Calculated properties

Crystal, System, Method, Remark, Contact hyperfine parameter for O-17 [MHz], ¹⁷O HFC tensor principal value of least magnitude [MHz], Intermediate-magnitude ¹⁷O A-tensor principal component [MHz], Largest-magnitude principal value of the ¹⁷O hyperfine tensor [MHz]
amorphous InGaZnO4, "O atom (neighbours Zn at 1.99 Å (which has 5 O), In at 2.03 Å (5 O), In at 2.05 Å (5 O); 1.57 Å from the defect) at an O vacancy (charge +1; the missing O was bonded to 3 In and 1 Ga; nearest metals In at 2.0 Å, In at 2.1 Å, In at 2.4 Å, Ga at 2.4 Å and Ga at 2.9 Å)", LAK on r²SCAN geometries, not checked against measurements; a learned potential made the glass; this form is never the stable one in HSE06, -59.5, -48.4, -48.6, -81.4
amorphous 1:3:6 indium-gallium-zinc oxide, "O atom (neighbours Ga at 1.81 Å (which has 3 O), Ga at 1.86 Å (5 O), Zn at 2.00 Å (4 O); 3.15 Å from the defect) at an O vacancy (charge +1; the missing O was bonded to 2 Ga and 1 Zn; nearest metals Ga at 1.6 Å, Ga at 1.8 Å, Zn at 2.5 Å, Ga at 3.4 Å and Zn at 3.5 Å)", LAK on r²SCAN geometries, not checked against measurements; a learned potential made the glass; this form is never the stable one in HSE06, -20.0, -7.9, -8.4, -43.9
amorphous 1:1:2 indium-gallium-zinc oxide, "O atom (neighbours Ga at 1.85 Å (which has 4 O), Zn at 1.90 Å (4 O), Zn at 1.93 Å (3 O); 2.53 Å from the defect) with the most spin in its sphere at an O vacancy holding two H (charge +1; as two H on metals; the missing O was bonded to 1 In and 3 Zn; nearest metals Zn at 1.8 Å, Zn at 2.1 Å, In at 2.1 Å, Zn at 2.6 Å and Zn at 3.5 Å)", r²SCAN, a learned potential made the glass; this form is never the stable one in HSE06, -30.8, -10.2, -10.4, -71.7
amorphous In-Ga oxide (In:Ga = 3:1), "O atom (neighbours In at 2.12 Å (which has 5 O), In at 2.21 Å (5 O), In at 2.34 Å (5 O), In at 2.36 Å (6 O); 3.26 Å from the defect) at an O vacancy (charge +1; the missing O was bonded to 1 In and 2 Ga; nearest metals Ga at 1.7 Å, In at 2.1 Å, Ga at 2.4 Å, Ga at 2.7 Å and Ga at 3.5 Å)", LAK on r²SCAN geometries, not checked against measurements; a learned potential made the glass; this form is never the stable one in HSE06, -45.1, -36.0, -36.2, -63.1
amorphous 1:2:1 indium-gallium-zinc oxide, "O atom (neighbours Ga at 1.92 Å (which has 4 O), In at 2.23 Å (4 O), In at 2.23 Å (6 O); 3.18 Å from the defect) at an O vacancy holding one H (charge 0; as H on metal; the missing O was bonded to 1 In and 2 Ga; nearest metals In at 1.5 Å, Ga at 1.8 Å, Zn at 2.3 Å, Ga at 2.8 Å and Zn at 3.7 Å)", r²SCAN, not checked against measurements; a learned potential made the glass; this form is never the stable one in HSE06, -36.2, -19.6, -19.9, -69.2
a-In-Zn-O (cation ratio In:Zn = 2:1), "O atom (neighbours Zn at 1.86 Å (which has 4 O), Zn at 1.95 Å (4 O), In at 2.19 Å (6 O); 2.4 Å from the defect) at interstitial H (charge 0; as H on metal; nearest metals Zn at 1.7 Å, In at 2.1 Å, Zn at 3.0 Å, Zn at 3.3 Å and In at 3.4 Å)", r²SCAN, a learned potential made the glass; the structure isn't a minimum in HSE06; this form is never the stable one in HSE06, -42.0, -13.0, -13.0, -99.0
amorphous 2:1:2 indium-gallium-zinc oxide, "O atom (neighbours Ga at 1.87 Å (which has 3 O), Ga at 1.97 Å (5 O), Zn at 2.06 Å (4 O), Zn at 2.35 Å (4 O); 2.5 Å from the defect) at an O vacancy (charge +1; the missing O was bonded to 2 Ga and 1 Zn; nearest metals Ga at 1.6 Å, Zn at 2.2 Å, Ga at 2.7 Å, Zn at 2.9 Å and Ga at 3.4 Å)", HSE06 on r²SCAN geometries, not checked against measurements; a learned potential made the glass; this form is never the stable one in HSE06, -47.3, -38.1, -38.4, -65.4
amorphous-phase Ga2O3, "O atom (neighbours Ga at 1.82 Å (which has 4 O), Ga at 1.92 Å (5 O), Ga at 1.93 Å (6 O); 2.81 Å from the defect) at an O vacancy (charge +1; the missing O was bonded to 3 Ga; nearest metals Ga at 1.9 Å, Ga at 2.0 Å, Ga at 2.2 Å, Ga at 3.1 Å and Ga at 3.3 Å)", HSE06 on r²SCAN geometries, not checked against measurements; a learned potential made the glass; this form is never the stable one in HSE06, -42.4, -33.5, -34.1, -59.6
amorphous In-Ga-Zn oxide (In:Ga:Zn = 3:1:2), "O atom (neighbours Zn at 1.95 Å (which has 3 O), In at 2.17 Å (6 O), In at 2.20 Å (6 O), In at 2.23 Å (6 O); 2.58 Å from the defect) at interstitial H (charge 0; as H on metal; nearest metals Zn at 1.7 Å, Zn at 1.8 Å, Zn at 3.0 Å, In at 3.6 Å and In at 3.7 Å)", r²SCAN, a learned potential made the glass; the structure isn't a minimum in HSE06; this form is never the stable one in HSE06, -18.7, 0.1, 0.2, -56.4
a-Ga-Zn-O (cation ratio Ga:Zn = 5:1), "O atom (neighbours Ga at 1.80 Å (which has 3 O), Ga at 1.85 Å (5 O), Zn at 2.07 Å (5 O); 3.24 Å from the defect) at an O vacancy holding one H (charge 0; as H on metal; the missing O was bonded to 3 Ga; nearest metals Ga at 1.5 Å, Ga at 1.8 Å, Ga at 2.1 Å, Ga at 3.2 Å and Ga at 3.7 Å)", LAK on r²SCAN geometries, not checked against measurements; a learned potential made the glass; this form is never the stable one in HSE06, -31.1, -19.5, -20.1, -53.9
amorphous In-Ga oxide (In:Ga = 1:5), "O atom (neighbours Ga at 1.84 Å (which has 4 O), Ga at 1.84 Å (3 O), In at 2.19 Å (6 O); 2.59 Å from the defect) at an O vacancy (charge +1; the missing O was bonded to 3 Ga; nearest metals Ga at 1.7 Å, Ga at 1.8 Å, Ga at 2.3 Å, Ga at 2.7 Å and Ga at 3.4 Å)", HSE06 on r²SCAN geometries, not checked against measurements; a learned potential made the glass; the structure isn't a minimum in HSE06; this form is never the stable one in HSE06, -48.5, -36.5, -37.0, -71.9
amorphous 1:3:2 indium-gallium-zinc oxide, "O atom (neighbours Ga at 1.89 Å (which has 5 O), Ga at 1.92 Å (3 O), Zn at 1.96 Å (4 O), Zn at 2.25 Å (5 O); 3.26 Å from the defect) at an O vacancy holding one H (charge 0; as H on metal; the missing O was bonded to 2 Ga and 1 Zn; nearest metals Ga at 1.7 Å, Ga at 1.8 Å, Zn at 2.0 Å, Ga at 3.5 Å and Zn at 3.6 Å)", HSE06 on r²SCAN geometries, not checked against measurements; a learned potential made the glass; this form is never the stable one in HSE06, -38.1, -29.0, -29.2, -56.2
amorphous In-Ga-Zn oxide (In:Ga:Zn = 1:4:1), "O atom (neighbours Ga at 1.87 Å (which has 4 O), Ga at 1.91 Å (4 O), Ga at 1.95 Å (4 O); 2.6 Å from the defect) at an O vacancy (charge +1; the missing O was bonded to 3 Ga; nearest metals Ga at 1.7 Å, Ga at 2.0 Å, Ga at 2.1 Å, Ga at 2.8 Å and Ga at 3.4 Å)", HSE06 on r²SCAN geometries, not checked against measurements; a learned potential made the glass; this form is never the stable one in HSE06, -43.6, -35.5, -35.9, -59.4
amorphous In-Ga-Zn oxide (In:Ga:Zn = 2:3:1), "O atom (neighbours Ga at 1.83 Å (which has 3 O), Ga at 1.90 Å (4 O), In at 2.48 Å (6 O); 3.06 Å from the defect) at an O vacancy holding one H (charge 0; as H on metal; the missing O was bonded to 1 In and 2 Ga; nearest metals Ga at 1.8 Å, Ga at 1.9 Å, In at 2.2 Å, Ga at 3.5 Å and Ga at 3.8 Å)", LAK on r²SCAN geometries, not checked against measurements; a learned potential made the glass; this form is never the stable one in HSE06, -38.9, -23.9, -24.3, -68.4
a-In-Zn-O (cation ratio In:Zn = 1:3), "O atom (neighbours Zn at 1.98 Å (which has 4 O), Zn at 2.07 Å (5 O), Zn at 2.08 Å (4 O), In at 2.22 Å (5 O); H at 2.21 Å; 2.21 Å from the defect) at interstitial H (charge 0; as H on metal; nearest metals Zn at 1.7 Å, Zn at 2.0 Å, Zn at 2.2 Å, Zn at 2.7 Å and Zn at 2.8 Å)", LAK on r²SCAN geometries, a learned potential made the glass; the structure isn't a minimum in HSE06; this form is never the stable one in HSE06, -68.0, -40.0, -41.0, -124
amorphous 5:1:6 indium-gallium-zinc oxide, "O atom (neighbours Ga at 1.89 Å (which has 3 O), Zn at 1.99 Å (4 O), Zn at 2.02 Å (4 O), Zn at 2.11 Å (4 O); 3.04 Å from the defect) at an O vacancy (charge +1; the missing O was bonded to 1 In, 1 Ga and 1 Zn; nearest metals Ga at 1.8 Å, Zn at 2.1 Å, In at 2.4 Å, Zn at 3.3 Å and Zn at 3.8 Å)", LAK on r²SCAN geometries, not checked against measurements; a learned potential made the glass; it may ionize in a larger cell; this form is never the stable one in HSE06, -69.2, -57.6, -58.0, -92.0
a-In-Zn-O (cation ratio In:Zn = 1:5), "O atom (neighbours Zn at 1.90 Å (which has 3 O), Zn at 2.04 Å (4 O), Zn at 2.07 Å (4 O), In at 2.25 Å (5 O); 2.16 Å from the defect) at an O vacancy (charge +1; the missing O was bonded to 4 Zn; nearest metals Zn at 1.9 Å, Zn at 1.9 Å, Zn at 2.0 Å, Zn at 2.1 Å and Zn at 3.5 Å)", LAK on r²SCAN geometries, not checked against measurements; a learned potential made the glass; it may ionize in a larger cell; this form is never the stable one in HSE06, -43.8, -36.7, -37.1, -57.6
a-Ga-Zn-O (cation ratio Ga:Zn = 2:1), "O atom (neighbours Ga at 1.81 Å (which has 4 O), Zn at 1.89 Å (3 O), Zn at 1.96 Å (4 O); 3.1 Å from the defect) at an O vacancy (charge +1; the missing O was bonded to 2 Ga and 1 Zn; nearest metals Zn at 1.9 Å, Ga at 2.1 Å, Ga at 2.3 Å, Ga at 3.5 Å and Zn at 3.8 Å)", HSE06 on r²SCAN geometries, not checked against measurements; a learned potential made the glass; this form is never the stable one in HSE06, -51.9, -42.2, -42.4, -71.0
amorphous In-Ga oxide (In:Ga = 1:2), "O atom (neighbours Ga at 1.84 Å (which has 5 O), Ga at 1.90 Å (4 O), In at 2.23 Å (3 O); 3.61 Å from the defect) at an O vacancy holding one H (charge 0; as H on metal; the missing O was bonded to 1 In and 3 Ga; nearest metals Ga at 2.1 Å, In at 2.1 Å, Ga at 2.3 Å, Ga at 2.4 Å and Ga at 3.3 Å)", r²SCAN, not checked against measurements; a learned potential made the glass; this form is never the stable one in HSE06, -69.7, -61.4, -61.5, -86.2
a-Ga-Zn-O (cation ratio Ga:Zn = 1:5), "O atom (neighbours Ga at 1.87 Å (which has 4 O), Zn at 1.90 Å (3 O), Zn at 2.01 Å (5 O), Zn at 2.20 Å (5 O); 3.04 Å from the defect) at an O vacancy (charge +1; the missing O was bonded to 4 Zn; nearest metals Zn at 1.8 Å, Zn at 1.9 Å, Zn at 2.0 Å, Zn at 2.4 Å and Zn at 3.1 Å)", r²SCAN, not checked against measurements; a learned potential made the glass; this form is never the stable one in HSE06, -34.2, -23.9, -24.0, -54.7
amorphous In-Ga-Zn oxide (In:Ga:Zn = 4:2:3), "O atom (neighbours Zn at 1.97 Å (which has 4 O), Zn at 1.99 Å (4 O), In at 2.16 Å (6 O), In at 2.24 Å (6 O); H at 2.16 Å; 2.16 Å from the defect) at interstitial H (charge 0; as H on metal; nearest metals Zn at 1.8 Å, Ga at 2.6 Å, Zn at 2.8 Å, In at 2.8 Å and In at 3.1 Å)", HSE06 on r²SCAN geometries, a learned potential made the glass; the structure isn't a minimum in HSE06; this form is never the stable one in HSE06, -68.0, -43.0, -43.0, -118
amorphous In-Zn oxide (In:Zn = 1:1), "O atom (neighbours Zn at 1.98 Å (which has 5 O), Zn at 2.02 Å (4 O), Zn at 2.02 Å (4 O), In at 2.16 Å (5 O); 2.42 Å from the defect) at interstitial H (charge 0; as H on metal; nearest metals Zn at 1.7 Å, In at 2.1 Å, In at 2.4 Å, In at 3.0 Å and In at 3.3 Å)", LAK on r²SCAN geometries, a learned potential made the glass; the structure isn't a minimum in HSE06; this form is never the stable one in HSE06, -34.6, -9.1, -9.5, -85.1
a-Ga-Zn-O (cation ratio Ga:Zn = 1:2), "O atom (neighbours Ga at 1.84 Å (which has 3 O), Zn at 1.88 Å (4 O), Zn at 1.88 Å (4 O); 3.22 Å from the defect) at an O vacancy holding one H (charge 0; as H on metal; the missing O was bonded to 3 Ga; nearest metals Ga at 1.7 Å, Ga at 1.9 Å, Ga at 2.1 Å, Zn at 2.6 Å and Zn at 3.4 Å)", r²SCAN, not checked against measurements; a learned potential made the glass; it may ionize in a larger cell; this form is never the stable one in HSE06, -49.7, -38.1, -38.3, -72.6
a-Ga-Zn-O (cation ratio Ga:Zn = 1:1), "O atom (neighbours Ga at 1.84 Å (which has 3 O), Zn at 1.92 Å (4 O), Zn at 1.95 Å (4 O); 3.33 Å from the defect) at an O vacancy holding one H (charge 0; as H on metal; the missing O was bonded to 2 Ga and 1 Zn; nearest metals Ga at 1.6 Å, Ga at 2.0 Å, Zn at 2.2 Å, Ga at 3.3 Å and Ga at 3.5 Å)", LAK on r²SCAN geometries, not checked against measurements; a learned potential made the glass; it may ionize in a larger cell; this form is never the stable one in HSE06, -66.8, -57.1, -57.5, -85.8
amorphous In-Ga-Zn oxide (In:Ga:Zn = 1:1:4), "O atom (neighbours Ga at 1.86 Å (which has 3 O), Zn at 1.95 Å (4 O), Zn at 1.95 Å (4 O); 3.2 Å from the defect) at an O vacancy (charge +1; the missing O was bonded to 1 In, 1 Ga and 2 Zn; nearest metals Ga at 1.8 Å, Zn at 2.0 Å, In at 2.5 Å, Zn at 2.6 Å and Ga at 3.2 Å)", r²SCAN, not checked against measurements; a learned potential made the glass; this form is never the stable one in HSE06, -43.7, -31.3, -31.7, -68.1
amorphous In-Ga-Zn oxide (In:Ga:Zn = 3:2:1), "O atom (neighbours In at 2.07 Å (which has 4 O), In at 2.26 Å (6 O), In at 2.30 Å (5 O), In at 2.33 Å (5 O); 2.94 Å from the defect) at an O vacancy (charge +1; the missing O was bonded to 3 In; nearest metals In at 2.1 Å, In at 2.4 Å, In at 3.2 Å, In at 3.3 Å and Ga at 3.5 Å)", LAK on r²SCAN geometries, not checked against measurements; a learned potential made the glass; it may ionize in a larger cell; this form is never the stable one in HSE06, -99.0, -95.0, -95.0, -105
amorphous 2:1:3 indium-gallium-zinc oxide, "O atom (neighbours Zn at 2.03 Å (which has 4 O), In at 2.08 Å (4 O), In at 2.25 Å (4 O), In at 2.31 Å (6 O); 2.71 Å from the defect) at an O vacancy (charge +1; the missing O was bonded to 2 In, 1 Ga and 1 Zn; nearest metals In at 1.9 Å, Zn at 2.2 Å, Ga at 2.3 Å, In at 2.8 Å and Zn at 3.7 Å)", LAK on r²SCAN geometries, not checked against measurements; a learned potential made the glass; this form is never the stable one in HSE06, -64.4, -53.0, -53.5, -86.9